r2SCAN gives a Ni_{Sc} center in bixbyite Sc2O3 (on the 8a site with 6 O neighbours at a mean 2.12 Å) a Bader charge of the Ni atom in charge state +1 of 1.57 e, a Bader charge of the Ni atom in charge state 0 of 1.46 e, a Bader charge of the Ni atom in charge state -1 of 1.30 e and a Bader charge of the Ni atom in charge state -3 of 0.25 e. r2SCAN+rVV10 gives a Ni_{i} center in ordered Mg0.5Zn0.5Se (No. 115) (an ordered alloy) a Bader charge of the Ni atom in charge state +2 of 0.67 e, a Bader charge of the Ni atom in charge state +1 of 0.32 e and a Bader charge of the Ni atom in charge state 0 of 0.01 e.